monoclinic ZrO2 in P21/c, Ta on Zr's site next to Y on Zr's site
functional: DFT-HSE06
pairing energy (> 0 is attractive) for EF = Ev + Eg/2: 0.26 eV
pairing energy (> 0 is attractive) for n-type limit, EF = Ec: 0.08 eV
pairing energy (> 0 is attractive) for neutral pair from neutral constituents: 4.34 eV

A-lanthana, substitutional Y on the La site next to a vacancy on the La sublattice
functional: DFT-r2SCAN
remark: the host may rearrange around Y_La–v_La(-1)
(-1/-3) level relative to the valence band maximum: 0.88 eV

Pb4ZrTi3O12 in I4mm, O vacancy, site 4b at 0 0.5 0.07
functional: r2SCAN with HSE06 band edges
(+2/0) level relative to the valence band maximum: 2.77 eV
(+2/0) level's depth below the conduction band minimum: 0.56 eV

IGZO in P2/m, substitutional Sn on the Ga site next to substitutional W on the In site, an ordered alloy
functional: DFT-HSE06
remark: Sn_Ga–W_In(+2) can rearrange into a lower defect; shallow levels aren't counted
lowest stable charge state: 2 e

LaY2Ni9 in R-3m, (01-12) surface, ending in 3 Ni over Y
functional: DFT-r2SCAN
tensile surface stress τ averaged over in-plane directions: 1.8 N/m

CdZn₂Te₃ in Cc, substitutional Li on the Cd site
functional: r2SCAN+rVV10 with HSE06 band edges
(0/-1) level relative to the valence band maximum: 0.06 eV
(0/-1) level's depth below the conduction band minimum: 1.96 eV

(110) Ta₄MoC₄ surface in I4/m, terminated by half a plane of Mo, with TaC beneath
functional: DFT-r2SCAN
workfunction: 3.5 eV

huntite-type holmium aluminum borate, substitutional Mg on the Ho site, in the growth that favours it most
functional: r2SCAN with HSE06 band edges
remark: further charges may be stable
formation energy in the 0 charge state with the Fermi level at the valence band maximum: 1.65 eV
formation energy in the -1 charge state with the Fermi level at the valence band maximum: 3.03 eV

zinc oxide, diffusion of interstitial Ge, wurtzite, +2 charge state
functional: DFT-HSE06
remark: In r2SCAN a form with the displaced host atom further from the guest, or the host further rearranged, lies up to 0.3 eV below the lowest compact form; this method missed its lab check
barrier height for (0 0 1) in-plane migration: 0.73 eV

(112̄0) La₃AlTiS₇ surface in P6₃, La-terminated, with LaS₂ beneath, from the bulk band edges
functional: DFT-r2SCAN
conduction band minimum below the vacuum level: 2.5 eV

(120) CuNi₉O₁₀ surface in P1̄, O-terminated, with CuNi₉O₈ beneath
functional: r2SCAN+U
Δz of surface O (positive away from the slab center): 0.07 Å

Sc₆Se₂S₃ in C2/m
functional: DFT-r2SCAN
ΔEf: -1.8 eV/atom

ordered CdTe₀.₇₅Se₀.₂₅ in P4̄3m, substitutional N on the Se site
functional: DFT-HSE06
(0/-1) level relative to the valence band maximum: 0.08 eV
(0/-1) level's depth below the conduction band minimum: 1.36 eV

(010) B-type scandia surface in C2/m, Sc₂O₃-terminated, with Sc₂O₃ beneath, from the bulk band edges
functional: DFT-r2SCAN
conduction band minimum below the vacuum level: 1.3 eV

Bi₃In₄S₁₀ in P1̄, vacancy on the In sublattice, site 2i at 0.13 0.88 0.06, in the growth that favours it most
functional: r2SCAN with HSE06 band edges
remark: further charges may be stable
formation energy in the +3 charge state with the Fermi level at the valence band maximum: 0.77 eV
formation energy in the +2 charge state with the Fermi level at the valence band maximum: 1.44 eV
formation energy in the +1 charge state with the Fermi level at the valence band maximum: 1.58 eV
formation energy in the 0 charge state with the Fermi level at the valence band maximum: 2.43 eV
formation energy in the -1 charge state with the Fermi level at the valence band maximum: 2.63 eV

α-quartz silica, substitutional Zr on the Si site next to an O self-interstitial
functional: DFT-HSE06
pairing energy (> 0 is attractive) for Zr_Si (q = 0) + Oᵢ (q = +1) + h⁺ -> (Zr_Si-Oᵢ) (q = +2): 1.78 eV
pairing energy (> 0 is attractive) for Zr_Si (q = 0) + Oᵢ (q = +1) -> (Zr_Si-Oᵢ) (q = +1): 0.87 eV
pairing energy (> 0 is attractive) for Zr_Si (q = 0) + Oᵢ (q = 0) -> (Zr_Si-Oᵢ) (q = 0): 0.39 eV
pairing energy (> 0 is attractive) for Zr_Si (q = 0) + Oᵢ (q = -1) -> (Zr_Si-Oᵢ) (q = -1): 0.83 eV
pairing energy (> 0 is attractive) for Zr_Si (q = 0) + Oᵢ (q = -2) -> (Zr_Si-Oᵢ) (q = -2): 1.13 eV

(0001) Bi₃Te₄ surface in R3̄m, Te-terminated, with Bi beneath
functional: r2SCAN+rVV10
workfunction: 4.4 eV

Bi3SeS3 in P21/m, (10-1) surface, ending in half a plane of Bi over SeS2
functional: r2SCAN+rVV10
tensile surface stress τ averaged over in-plane directions: -0.5 N/m

(110) CaNi₂Al₈ surface in Pbam, terminated by 3 Al, with Al beneath and, on the other side, Al-terminated, with Al beneath
functional: DFT-r2SCAN
average surface energy of the two slab faces: 1.18 J/m2
directionally averaged mean tensile surface stress f: 1.7 N/m

(111̄) Sr₄MoO₆ surface in C2/c, Sr₂O₂-terminated, with Sr beneath
functional: r2SCAN+U
tensile surface stress τ averaged over in-plane directions: -0.2 N/m

BaSr2O3 in P-3m1, (10-10) surface, ending in O (out of SrO) over Sr (out of SrO) and BaO
functional: DFT-r2SCAN
energy of occupied surface states above the valence band maximum: 0.33 eV
onset of empty surface states below the bulk CB edge: 0.54 eV
tensile surface stress τ averaged over in-plane directions: 0.0 N/m

(001) ordered Mg₀.₅Hg₀.₅SnAs₂ surface in I4̄, terminated by half a plane of As, with MgSn beneath, from the bulk band edges
functional: DFT-HSE06
ionization potential: 5.3 eV

Ba3Ti2S7 in I4/mmm, (110) surface, ending in half a plane of S over Ba3Ti2S3
functional: DFT-r2SCAN
surface energy σ: 0.4 J/m2

NaPbB₅O₉ in P2₁/c, vacancy on the Na sublattice
functional: DD-RSH-CAM
remark: further charges may be stable
(0/-1) level relative to the valence band maximum: 2.01 eV
(0/-1) level's depth below the conduction band minimum: 5.84 eV